Co at the Σ5 (310)[001] symmetric tilt grain boundary in bcc Nb, substituting for Nb 1.8 Å from the boundary plane, one solute atom per 0.86 nm²; r2SCAN (remark: this method missed its lab check; the two sides sheared, so it depends on the coverage); impurity segregation energy with respect to the substitutional position in bulk Nb (negative = attractive) -0.42 eV